At the r2SCAN level, substitutional As on Ge site 5 (3 Ti, 2 Ge and 1 Si neighbors) in the amorphous Ti₀.₃₃(Si,Ge)0.67 contact film on Si₀.₅Ge₀.₅ (sample 4) shows an extra volume due to the impurity atom of -0.636 Å^3, an E_res after dopant removal of 0.00089 eV and an absolute value of the volume change that persists after the dopant is removed of 0.35 Å^3.
According to r2SCAN, Se substituting for Si on the film side of the interface between Si and amorphous Ti₀.₅₀Si₀.₅₀ (sample 8, site 13, coordinated by 6 Ti and 1 Si) has an extra volume due to the impurity atom of 3.34 Å^3, an E_res after dopant removal of 0.00036 eV and an absolute value of the volume change that persists after the dopant is removed of 0.029 Å^3.
According to r2SCAN, a-Ti₀.₃₃Si₀.₆₇/Si interface model 2 with S_Si in plane 1 (site 1, 4 Si in the first shell) has an extra volume due to the impurity atom of 5.58 Å^3, an E_res after dopant removal of 0.00071 eV and an absolute value of the volume change that persists after the dopant is removed of 0.23 Å^3.
At the r2SCAN level, B_Si at the a-Ti₀.₃₃(Si,Ge)0.67/Si₀.₅Ge₀.₅ contact (sample 4, plane 1, site 2, neighbors: 2 Ti, 2 Ge, 2 Si) shows an extra volume due to the impurity atom of -8.47 Å^3, an E_res after dopant removal of 0.00058 eV and an absolute value of the volume change that persists after the dopant is removed of 0.13 Å^3.
According to r2SCAN, a-Co₀.₅₀Si₀.₅₀/Si interface model 2 with Ga_Si in plane 4 (site 2, 4 Si in the first shell) has an extra volume due to the impurity atom of -0.253 Å^3, an E_res after dopant removal of 0.00042 eV and an absolute value of the volume change that persists after the dopant is removed of 0.030 Å^3.
At the r2SCAN level, In for Si in plane 2 (site 3, with 1 Ti and 4 Si as neighbours) at a contact of amorphous Ti0.62Si0.38 on Si, sample 2 shows an extra volume due to the impurity atom of 9.38 Å^3, an E_res after dopant removal of 5e-05 eV and an absolute value of the volume change that persists after the dopant is removed of 0.30 Å^3.
According to r2SCAN, Sn in a void of the film (site 1, with 4 Ti and 5 Si as neighbours) at a contact of amorphous Ti0.50Si0.50 on Si, sample 23 has an extra volume due to the impurity atom of 18.0 Å^3, an E_res after dopant removal of 0.00058 eV and an absolute value of the volume change that persists after the dopant is removed of 0.030 Å^3.
According to r2SCAN, a-Ti₀.₅₀Si₀.₅₀/Si interface model 1 with Ga_Si in plane 3 (site 2, 4 Si in the first shell) has an extra volume due to the impurity atom of -0.325 Å^3, an E_res after dopant removal of 0.00049 eV and an absolute value of the volume change that persists after the dopant is removed of 0.17 Å^3.
At the r2SCAN level, substitutional Ga on Ge site 5 of plane 3, with 2 Ge and 2 Si nearest neighbors, in wide sample 7 of an amorphous Ti₀.₅₀(Si,Ge)0.50 contact to Si₀.₅Ge₀.₅ shows an extra volume due to the impurity atom of -1.27 Å^3, an E_res after dopant removal of 0.00018 eV and an absolute value of the volume change that persists after the dopant is removed of 0.28 Å^3.
At the r2SCAN level, a-Ti₀.₃₃Si₀.₆₇/Si interface model 3 with As_Si in plane 3 (site 1, 4 Si in the first shell) shows an extra volume due to the impurity atom of 1.01 Å^3, an E_res after dopant removal of 0.00089 eV and an absolute value of the volume change that persists after the dopant is removed of 0.16 Å^3.
According to r2SCAN, a-Ti₀.₅₀Si₀.₅₀/Si interface model 22 with B_Si in plane 3 (site 2, 4 Si in the first shell) has an extra volume due to the impurity atom of -10.3 Å^3, an E_res after dopant removal of 0.0010 eV and an absolute value of the volume change that persists after the dopant is removed of 0.016 Å^3.
According to r2SCAN, substitutional P on Ge site 4 of plane 3, with 3 Ge and 1 Si nearest neighbors, in sample 4 of an amorphous Ti₀.₅₀(Si,Ge)0.50 contact to Si₀.₅Ge₀.₅ has an extra volume due to the impurity atom of -0.877 Å^3, an E_res after dopant removal of 9e-05 eV and an absolute value of the volume change that persists after the dopant is removed of 0.59 Å^3.
At the r2SCAN level, antimony substituted for silicon at site 1 (next to 3 Ge and 1 Si) in atomic plane 2 of wide sample 1 of an amorphous Ti₀.₅₀(Si,Ge)0.50 contact on Si₀.₅Ge₀.₅ shows an extra volume due to the impurity atom of 7.39 Å^3, an E_res after dopant removal of 0.00061 eV and an absolute value of the volume change that persists after the dopant is removed of 0.014 Å^3.
According to r2SCAN, In_Si in layer 1 of the a-Ti₀.₅₀(Si,Ge)0.50/Si₀.₅Ge₀.₅ contact (wide sample 9, site 2, coordination: 1 Ti, 1 Ge, 3 Si) has an extra volume due to the impurity atom of 6.05 Å^3, an E_res after dopant removal of 0.00085 eV and an absolute value of the volume change that persists after the dopant is removed of 0.21 Å^3.
According to r2SCAN, interstitial Sb in the amorphous film of an a-Zr₀.₅₀Si₀.₅₀/Si contact (site 2, 4 Zr and 5 Si neighbors, sample 2) has an extra volume due to the impurity atom of 19.5 Å^3, an E_res after dopant removal of -0.00082 eV and an absolute value of the volume change that persists after the dopant is removed of 0.41 Å^3.
At the r2SCAN level, S for Ge in plane 4 (site 5, with 1 Ge and 3 Si as neighbours) at a contact of amorphous Ti0.50(Si,Ge)0.50 on Si0.5Ge0.5, wide sample 3 shows an extra volume due to the impurity atom of -10.5 Å^3, an E_res after dopant removal of 0.00064 eV and an absolute value of the volume change that persists after the dopant is removed of 0.16 Å^3.
At the r2SCAN level, a-Ti₀.₃₃Si₀.₆₇/Si interface model 2 with Al_Si in plane 3 (site 1, 4 Si in the first shell) shows an extra volume due to the impurity atom of -1.05 Å^3, an E_res after dopant removal of -4e-05 eV and an absolute value of the volume change that persists after the dopant is removed of 0.52 Å^3.
At the r2SCAN level, a-Zr₀.₅₀Si₀.₅₀/Si interface model 1 with Ga_Si in plane 2 (site 3, 4 Si in the first shell) shows an extra volume due to the impurity atom of -0.987 Å^3, an E_res after dopant removal of 0.00068 eV and an absolute value of the volume change that persists after the dopant is removed of 0.14 Å^3.
At the r2SCAN level, B for Si in plane 4 (site 1, with 4 Si as neighbours) at a contact of amorphous Co0.50Si0.50 on Si, sample 3 shows an extra volume due to the impurity atom of -10.4 Å^3, an E_res after dopant removal of -0.021 eV and an absolute value of the volume change that persists after the dopant is removed of 0.77 Å^3.
At the r2SCAN level, the Al-for-Ge substitution in the amorphous layer of the Ti₀.₅₀(Si,Ge)0.50/Si₀.₅Ge₀.₅ junction (wide sample 3, site 17, local environment: 5 Ti, 1 Ge, 3 Si) shows an extra volume due to the impurity atom of 0.862 Å^3, an E_res after dopant removal of 0.00091 eV and an absolute value of the volume change that persists after the dopant is removed of 0.11 Å^3.
At the r2SCAN level, Sb_Si at the a-Ti₀.₅₀Si₀.₅₀/Si contact (plane 4, site 6, 4 Si neighbours, wide sample 6) shows an extra volume due to the impurity atom of 6.73 Å^3, an E_res after dopant removal of 0.00092 eV and an absolute value of the volume change that persists after the dopant is removed of 0.049 Å^3.
At the r2SCAN level, Se for Ge in plane 4 (site 5, with 2 Ge and 2 Si as neighbours) at a contact of amorphous Ti0.50(Si,Ge)0.50 on Si0.5Ge0.5, wide sample 4 shows an extra volume due to the impurity atom of 7.87 Å^3, an E_res after dopant removal of -0.00030 eV and an absolute value of the volume change that persists after the dopant is removed of 0.091 Å^3.